Relaxed structures from a DFT study of C on P's site at the Ga core of the 30° Shockley partial in GaP (F-43m)

They can include metastable forms and reference structures, such as a clean host or a free molecule. Learned potentials proposed many of the starting structures, and made any amorphous part.

The defect in the perfect supercell (CGa288P287, charge -1), relaxed in r2SCAN:
576
Lattice="20.0321 -18.8864 0 20.0321 18.8864 0 0 0 15.4207" pbc="T T T"
P 20.026 -16.531 -0.001
Ga 22.251 -15.741 -0.001
P 15.58 -13.384 -0.001
P 22.257 -13.379 -0.001
Ga 17.804 -12.594 -0.001
Ga 24.483 -12.588 -0.001
P 11.129 -10.232 0
P 17.806 -10.232 0
P 24.487 -10.228 -0.001
Ga 13.355 -9.445 0
Ga 20.032 -9.443 0
P 13.355 -7.082 0
P 20.034 -7.082 0
Ga 8.902 -6.296 0
Ga 15.581 -6.294 0
Ga 22.262 -6.295 0
P 8.901 -3.934 0
P 15.582 -3.933 0
P 22.265 -3.934 0.001
Ga 24.497 -3.151 -0.001
Ga 4.442 -3.149 0
Ga 11.127 -3.146 0
Ga 17.809 -3.145 0
P 4.448 -0.787 0
P 11.128 -0.784 0
P 17.808 -0.784 0
P 24.491 -0.789 -0.001
Ga 6.673 0.002 0
Ga 13.354 0.005 0
Ga 20.036 0.001 0
P 6.676 2.364 0
P 13.354 2.366 0
P 20.034 2.362 0
P 26.715 2.355 -0.001
Ga 22.262 3.147 0
Ga 28.944 3.136 -0.001
Ga 8.902 3.156 -0.001
Ga 15.579 3.157 0
P 8.905 5.516 -0.001
P 15.578 5.518 -0.001
P 22.259 5.508 0
P 28.938 5.501 0
Ga 17.805 6.302 -0.001
Ga 24.486 6.293 0
Ga 31.163 6.291 0
P 17.803 8.661 -0.001
P 24.484 8.655 0
Ga 20.028 9.446 0
Ga 26.71 9.44 0
P 20.026 11.805 -0.001
P 26.709 11.802 0
Ga 15.558 12.607 0.004
Ga 22.251 12.59 -0.001
P 22.248 14.951 -0.001
Ga 18.914 -15.743 1.927
P 18.919 -13.38 1.927
P 25.596 -13.376 1.927
Ga 14.467 -12.596 1.926
Ga 21.144 -12.591 1.927
P 14.468 -10.233 1.927
P 21.147 -10.229 1.927
P 27.825 -10.226 1.926
Ga 10.017 -9.445 1.928
Ga 16.693 -9.444 1.927
Ga 23.375 -9.441 1.926
Ga 30.051 -9.428 1.925
P 10.016 -7.083 1.928
P 16.694 -7.082 1.928
P 23.377 -7.08 1.927
P 30.055 -7.073 1.919
Ga 12.241 -6.295 1.928
Ga 18.921 -6.294 1.928
Ga 25.607 -6.293 1.923
Ga 32.289 -6.279 1.914
P 5.56 -3.936 1.927
P 12.241 -3.933 1.928
P 18.923 -3.933 1.928
P 25.628 -3.933 1.917
P 32.264 -3.928 1.858
Ga 27.874 -3.157 1.894
Ga 34.489 -3.168 1.914
Ga 7.786 -3.147 1.927
Ga 14.468 -3.145 1.928
Ga 21.153 -3.148 1.928
P 1.104 -0.789 1.925
P 7.788 -0.785 1.927
P 14.468 -0.784 1.928
P 21.149 -0.787 1.928
P 27.834 -0.796 1.921
P 34.493 -0.797 1.919
Ga 3.33 -0.002 1.926
Ga 10.014 0.004 1.927
Ga 16.695 0.005 1.928
Ga 23.379 -0.003 1.926
Ga 30.074 -0.047 1.894
Ga 36.712 -0.009 1.925
P 30.058 2.329 1.917
P 3.335 2.36 1.926
P 10.015 2.365 1.927
P 16.693 2.366 1.927
P 23.374 2.359 1.928
P 36.722 2.356 1.926
Ga 5.561 3.149 1.927
Ga 25.603 3.142 1.926
Ga 32.275 3.137 1.923
Ga 12.241 3.157 1.926
Ga 18.921 3.151 1.928
P 12.24 5.518 1.925
P 18.919 5.511 1.927
P 25.599 5.505 1.928
P 32.274 5.502 1.927
Ga 7.79 6.302 1.927
Ga 14.462 6.319 1.921
Ga 21.145 6.296 1.928
Ga 27.826 6.289 1.928
P 14.456 8.682 1.911
P 21.144 8.657 1.927
P 27.823 8.652 1.928
Ga 23.369 9.442 1.928
Ga 16.687 9.452 1.925
P 16.687 11.809 1.924
P 23.368 11.803 1.927
Ga 18.908 12.594 1.925
Ga 25.593 12.589 1.927
P 18.89 14.954 1.912
Ga 21.12 15.736 1.921
Ga 28.946 -6.296 3.848
P 28.946 -3.936 3.849
Ga 24.508 -3.151 3.847
Ga 31.176 -3.159 3.817
P 31.166 -0.797 3.849
Ga 26.724 -0.01 3.849
Ga 33.391 -0.01 3.847
Ga 28.948 3.126 3.846
P 15.575 5.52 3.85
P 22.245 14.952 3.85
P 20.029 -16.527 3.855
Ga 22.254 -15.739 3.855
P 15.581 -13.38 3.855
P 22.257 -13.378 3.855
Ga 17.805 -12.592 3.854
Ga 24.483 -12.589 3.855
P 11.13 -10.234 3.855
P 17.808 -10.23 3.855
P 24.485 -10.229 3.855
Ga 13.355 -9.445 3.855
Ga 20.034 -9.442 3.855
Ga 26.713 -9.44 3.854
P 13.355 -7.083 3.855
P 20.036 -7.081 3.855
P 26.715 -7.081 3.854
Ga 8.901 -6.296 3.855
Ga 15.581 -6.295 3.855
Ga 22.264 -6.294 3.854
P 8.899 -3.934 3.856
P 15.583 -3.933 3.856
P 22.273 -3.933 3.852
P 35.605 -3.934 3.852
Ga 4.44 -3.149 3.853
Ga 11.126 -3.146 3.855
Ga 17.811 -3.145 3.856
P 4.446 -0.788 3.854
P 11.127 -0.784 3.855
P 17.808 -0.783 3.856
P 24.493 -0.79 3.853
P 37.833 -0.789 3.853
Ga 6.672 0.001 3.854
Ga 13.354 0.005 3.855
Ga 20.037 0.001 3.855
Ga 40.056 -0.003 3.854
P 6.675 2.362 3.855
P 13.353 2.366 3.854
P 20.034 2.362 3.856
P 26.716 2.353 3.853
P 33.388 2.354 3.853
Ga 22.263 3.146 3.856
Ga 35.611 3.143 3.854
Ga 8.901 3.152 3.855
Ga 15.578 3.158 3.853
P 8.902 5.512 3.855
P 22.259 5.508 3.856
P 28.941 5.494 3.852
Ga 11.128 6.304 3.854
Ga 17.804 6.301 3.854
Ga 24.486 6.292 3.856
Ga 31.163 6.289 3.854
P 11.129 8.662 3.853
P 17.802 8.659 3.853
P 24.483 8.654 3.856
Ga 20.028 9.446 3.854
Ga 26.71 9.439 3.856
Ga 13.354 9.454 3.852
P 13.352 11.81 3.853
P 20.027 11.806 3.853
P 26.708 11.801 3.856
Ga 15.577 12.593 3.854
Ga 22.252 12.591 3.854
Ga 17.795 15.735 3.853
Ga 18.915 -15.741 5.783
P 18.919 -13.379 5.783
P 25.596 -13.377 5.783
Ga 14.468 -12.594 5.783
Ga 21.144 -12.591 5.783
P 14.469 -10.231 5.783
P 21.146 -10.229 5.783
P 27.824 -10.227 5.783
Ga 10.017 -9.447 5.783
Ga 16.695 -9.443 5.783
Ga 23.373 -9.441 5.783
P 10.015 -7.084 5.783
P 16.695 -7.081 5.783
P 23.376 -7.081 5.783
P 30.05 -7.079 5.783
Ga 12.241 -6.296 5.783
Ga 18.923 -6.294 5.783
Ga 25.606 -6.295 5.783
Ga 32.278 -6.289 5.783
P 5.555 -3.935 5.783
P 12.241 -3.933 5.783
P 18.929 -3.932 5.783
P 25.609 -3.935 5.783
P 32.268 -3.931 5.783
Ga 27.84 -3.153 5.782
Ga 34.495 -3.154 5.783
Ga 7.782 -3.147 5.783
Ga 14.468 -3.145 5.783
Ga 21.16 -3.148 5.783
P 1.108 -0.788 5.783
P 7.786 -0.786 5.783
P 14.467 -0.783 5.783
P 21.152 -0.787 5.783
P 27.83 -0.792 5.783
P 34.497 -0.791 5.782
Ga 3.332 -0.001 5.783
Ga 10.013 0.003 5.783
Ga 16.694 0.007 5.783
Ga 23.382 -0.005 5.783
Ga 30.059 -0.015 5.783
Ga 36.721 -0.006 5.783
P 30.054 2.349 5.783
P 3.336 2.36 5.783
P 10.014 2.363 5.783
P 16.691 2.369 5.783
P 23.377 2.357 5.783
P 36.724 2.358 5.783
Ga 5.561 3.149 5.783
Ga 25.606 3.14 5.783
Ga 32.278 3.139 5.783
Ga 12.24 3.154 5.783
Ga 18.92 3.151 5.783
P 12.24 5.513 5.783
P 18.917 5.511 5.783
P 25.6 5.503 5.782
P 32.275 5.503 5.783
Ga 7.79 6.3 5.783
Ga 14.466 6.304 5.783
Ga 21.144 6.297 5.783
Ga 27.83 6.281 5.782
P 27.825 8.647 5.782
P 14.464 8.662 5.783
P 21.142 8.658 5.783
Ga 10.019 9.45 5.783
Ga 16.691 9.447 5.783
Ga 23.368 9.443 5.783
P 16.691 11.805 5.783
P 23.367 11.804 5.783
Ga 18.914 12.592 5.783
Ga 25.592 12.59 5.783
P 18.912 14.952 5.783
Ga 21.136 15.736 5.783
P 20.029 -16.527 7.711
Ga 22.254 -15.739 7.711
P 15.581 -13.38 7.711
P 22.257 -13.378 7.711
Ga 17.806 -12.592 7.711
Ga 24.483 -12.589 7.711
P 11.13 -10.234 7.71
P 17.808 -10.23 7.711
P 24.485 -10.229 7.711
Ga 13.355 -9.445 7.71
Ga 20.034 -9.442 7.711
Ga 26.713 -9.44 7.712
P 13.355 -7.083 7.71
P 20.036 -7.081 7.71
P 26.715 -7.081 7.712
Ga 8.901 -6.296 7.71
Ga 15.581 -6.295 7.71
Ga 22.265 -6.294 7.711
Ga 28.946 -6.295 7.718
P 8.899 -3.934 7.71
P 15.583 -3.933 7.71
P 22.273 -3.933 7.713
P 28.946 -3.936 7.716
P 35.605 -3.934 7.713
Ga 24.508 -3.151 7.719
Ga 31.176 -3.159 7.749
Ga 4.44 -3.149 7.713
Ga 11.126 -3.146 7.71
Ga 17.811 -3.145 7.709
P 4.446 -0.788 7.711
P 11.127 -0.784 7.71
P 17.808 -0.783 7.71
P 24.493 -0.79 7.713
P 31.166 -0.797 7.716
P 37.833 -0.789 7.712
Ga 6.672 0.001 7.711
Ga 13.354 0.005 7.71
Ga 20.037 0.001 7.71
Ga 26.724 -0.01 7.716
Ga 33.39 -0.011 7.717
Ga 40.056 -0.003 7.711
P 6.675 2.362 7.711
P 13.353 2.366 7.711
P 20.034 2.362 7.71
P 26.716 2.353 7.712
P 33.388 2.354 7.712
Ga 22.263 3.146 7.71
Ga 28.948 3.126 7.719
Ga 35.611 3.143 7.712
Ga 8.901 3.152 7.711
Ga 15.578 3.159 7.713
P 8.902 5.512 7.711
P 15.575 5.52 7.716
P 22.259 5.508 7.71
P 28.941 5.494 7.713
Ga 11.128 6.304 7.711
Ga 17.804 6.3 7.711
Ga 24.486 6.292 7.71
Ga 31.163 6.289 7.711
P 11.129 8.662 7.712
P 17.802 8.659 7.713
P 24.483 8.654 7.71
Ga 20.028 9.446 7.711
Ga 26.71 9.439 7.709
Ga 13.354 9.454 7.713
P 13.351 11.811 7.713
P 20.027 11.806 7.713
P 26.708 11.801 7.71
Ga 15.577 12.593 7.712
Ga 22.252 12.591 7.711
P 22.244 14.952 7.716
Ga 17.795 15.735 7.713
Ga 18.914 -15.743 9.639
P 18.919 -13.38 9.639
P 25.596 -13.376 9.639
Ga 14.467 -12.596 9.639
Ga 21.144 -12.591 9.638
P 14.468 -10.233 9.638
P 21.147 -10.229 9.638
P 27.825 -10.226 9.639
Ga 10.017 -9.445 9.637
Ga 16.693 -9.444 9.638
Ga 23.375 -9.44 9.639
Ga 30.051 -9.428 9.641
P 10.015 -7.083 9.637
P 16.694 -7.082 9.638
P 23.377 -7.08 9.639
P 30.055 -7.073 9.647
Ga 12.241 -6.295 9.638
Ga 18.921 -6.294 9.638
Ga 25.607 -6.293 9.642
P 5.56 -3.936 9.638
P 12.241 -3.933 9.637
P 18.923 -3.933 9.637
P 25.628 -3.933 9.648
Ga 7.785 -3.147 9.638
Ga 14.468 -3.145 9.637
Ga 21.152 -3.148 9.638
P 1.104 -0.789 9.64
P 7.788 -0.785 9.638
P 14.468 -0.784 9.638
P 21.149 -0.787 9.638
P 27.834 -0.796 9.645
P 34.493 -0.797 9.647
Ga 3.33 -0.002 9.639
Ga 10.014 0.004 9.638
Ga 16.695 0.005 9.638
Ga 23.379 -0.003 9.639
Ga 36.712 -0.009 9.641
P 30.058 2.329 9.649
P 3.335 2.36 9.639
P 10.015 2.365 9.639
P 16.693 2.366 9.638
P 23.374 2.359 9.638
P 36.722 2.356 9.639
Ga 5.561 3.15 9.639
Ga 25.603 3.142 9.639
Ga 32.275 3.137 9.642
Ga 12.241 3.157 9.639
Ga 18.921 3.151 9.638
P 12.24 5.518 9.64
P 18.919 5.511 9.638
P 25.599 5.505 9.637
P 32.274 5.502 9.638
Ga 7.79 6.302 9.639
Ga 14.462 6.319 9.645
Ga 21.145 6.296 9.638
Ga 27.826 6.289 9.637
P 21.144 8.657 9.638
P 27.823 8.652 9.637
Ga 23.37 9.442 9.637
Ga 16.687 9.452 9.64
P 16.686 11.808 9.642
P 23.368 11.803 9.638
Ga 18.908 12.594 9.64
Ga 25.593 12.589 9.638
Ga 21.12 15.736 9.645
Ga 32.288 -6.279 9.652
P 32.264 -3.928 9.708
Ga 27.874 -3.157 9.671
Ga 34.489 -3.167 9.652
Ga 30.074 -0.047 9.671
P 14.456 8.682 9.654
P 18.89 14.954 9.654
P 20.026 -16.531 11.566
Ga 22.251 -15.741 11.566
P 15.58 -13.384 11.566
P 22.257 -13.379 11.566
Ga 17.804 -12.594 11.566
Ga 24.483 -12.588 11.567
P 11.129 -10.232 11.565
P 17.806 -10.232 11.566
P 24.487 -10.228 11.567
Ga 13.355 -9.445 11.565
Ga 20.032 -9.443 11.566
Ga 26.715 -9.436 11.569
P 13.355 -7.082 11.565
P 20.034 -7.082 11.565
P 26.717 -7.079 11.567
Ga 8.902 -6.296 11.565
Ga 15.581 -6.295 11.565
Ga 22.262 -6.295 11.566
Ga 28.945 -6.281 11.585
P 8.901 -3.934 11.565
P 15.582 -3.933 11.565
P 22.265 -3.934 11.565
P 29.009 -3.93 11.596
P 35.547 -3.929 11.611
Ga 24.497 -3.151 11.567
Ga 4.442 -3.149 11.566
Ga 11.127 -3.146 11.565
Ga 17.81 -3.145 11.565
P 31.18 -0.86 11.596
P 4.448 -0.787 11.566
P 11.128 -0.784 11.566
P 17.808 -0.784 11.565
P 24.491 -0.789 11.566
P 37.824 -0.794 11.569
Ga 6.673 0.002 11.566
Ga 13.354 0.005 11.566
Ga 20.036 0.001 11.565
Ga 26.723 -0.01 11.572
Ga 33.376 -0.015 11.584
Ga 40.048 -0.007 11.568
P 6.676 2.364 11.566
P 13.354 2.366 11.566
P 20.034 2.362 11.565
P 26.714 2.355 11.566
P 33.386 2.351 11.567
Ga 22.262 3.147 11.566
Ga 28.944 3.136 11.566
Ga 35.607 3.138 11.569
Ga 8.902 3.156 11.566
Ga 15.579 3.157 11.566
P 8.905 5.516 11.566
P 15.578 5.518 11.567
P 22.259 5.508 11.565
P 28.938 5.501 11.565
Ga 11.129 6.313 11.568
Ga 17.805 6.302 11.566
Ga 24.486 6.293 11.565
Ga 31.163 6.291 11.565
P 11.13 8.672 11.569
P 17.803 8.661 11.567
P 24.484 8.655 11.565
Ga 20.028 9.446 11.565
Ga 26.71 9.44 11.565
Ga 13.342 9.501 11.586
P 20.026 11.806 11.567
P 26.709 11.802 11.565
P 13.327 11.863 11.611
Ga 15.558 12.606 11.562
Ga 22.251 12.59 11.566
P 22.248 14.951 11.567
Ga 17.747 15.731 11.585
Ga 31.319 -3.261 11.835
Ga 18.902 -15.755 13.493
P 18.913 -13.389 13.493
P 25.603 -13.369 13.493
Ga 14.467 -12.594 13.493
Ga 21.139 -12.596 13.493
P 14.468 -10.231 13.493
P 21.144 -10.233 13.493
P 27.843 -10.206 13.493
Ga 10.017 -9.446 13.493
Ga 16.694 -9.444 13.493
Ga 23.371 -9.444 13.493
Ga 30.072 -9.386 13.493
P 10.016 -7.083 13.493
P 16.695 -7.082 13.493
P 23.373 -7.083 13.493
P 30.102 -7.024 13.493
Ga 12.242 -6.295 13.493
Ga 18.921 -6.294 13.493
Ga 25.602 -6.295 13.493
Ga 32.274 -5.963 13.493
P 5.56 -3.935 13.493
P 12.242 -3.933 13.493
P 18.923 -3.933 13.493
P 25.606 -3.936 13.493
C 32.274 -3.936 13.494
Ga 34.185 -3.26 13.493
Ga 27.845 -3.168 13.493
Ga 7.786 -3.147 13.493
Ga 14.468 -3.145 13.493
Ga 21.153 -3.148 13.493
P 34.462 -0.858 13.493
P 1.107 -0.788 13.493
P 7.788 -0.786 13.493
P 14.468 -0.784 13.493
P 21.149 -0.787 13.493
P 27.837 -0.798 13.493
Ga 3.332 0 13.493
Ga 10.014 0.004 13.493
Ga 16.694 0.005 13.493
Ga 23.378 -0.003 13.493
Ga 30.074 -0.016 13.493
Ga 36.68 -0.043 13.493
P 36.71 2.332 13.493
P 3.338 2.362 13.493
P 10.015 2.365 13.493
P 16.693 2.366 13.493
P 23.374 2.359 13.493
P 30.052 2.351 13.493
Ga 25.603 3.143 13.493
Ga 32.275 3.141 13.493
Ga 5.564 3.155 13.493
Ga 12.241 3.156 13.493
Ga 18.921 3.151 13.493
P 12.241 5.516 13.493
P 18.919 5.511 13.493
P 25.599 5.505 13.493
P 32.275 5.505 13.493
Ga 7.798 6.317 13.493
Ga 14.464 6.313 13.493
Ga 21.145 6.297 13.493
Ga 27.826 6.288 13.493
P 14.463 8.673 13.493
P 21.143 8.657 13.493
P 27.823 8.652 13.493
Ga 23.369 9.442 13.493
Ga 16.688 9.458 13.493
P 16.68 11.814 13.493
P 23.368 11.803 13.493
Ga 18.904 12.591 13.493
Ga 25.593 12.589 13.493
P 18.902 14.951 13.493
Ga 21.127 15.736 13.493
Ga 31.319 -3.26 15.152
Ga 26.715 -9.436 15.418
P 26.717 -7.079 15.419
Ga 28.945 -6.281 15.402
P 29.009 -3.93 15.391
P 35.547 -3.928 15.375
P 31.18 -0.859 15.39
P 37.824 -0.794 15.417
Ga 26.723 -0.01 15.414
Ga 33.376 -0.014 15.402
Ga 40.048 -0.007 15.418
P 33.386 2.352 15.419
Ga 35.607 3.138 15.418
Ga 11.129 6.313 15.418
P 11.13 8.672 15.417
Ga 13.342 9.501 15.4
P 13.327 11.863 15.375
Ga 17.747 15.731 15.401
